Computed values

methylated silica glass (SiCOH) with three Si atoms for every two methyl groups (simulation cell Si27C18O45H54), one H2O molecule, at one cell's lowest site, centred 1.96 Å from the nearest atom of the undisturbed glass, closest contact H to O 2.15 Å by rev-vdW-DF2 on r2SCAN+rVV10 geometries (remark: not checked against measurements; the glass is a bond-switching model) => insertion energy (from the gas phase, negative when bound) -0.44 eV
an extra Zn atom in amorphous silicon oxycarbide with 9% C and no H, charge +2, Fermi level at mid-gap, mean over cells' lowest sites by PBEsol on r2SCAN geometries (remark: not checked against measurements; the glass is a bond-switching model) => incorporation energy with respect to bulk Zn 2.84 eV, insertion energy relative to an isolated Zn atom 1.25 eV